According to r2SCAN+rVV10, benzotriazole adsorbed on clean copper (111) surface (0.88 nm² cell) has a minimum N(molecule)–Cu(surface) distance of 2.09 Å and a net charge of the adsorbed molecule by Bader charge analysis of -0.05 e.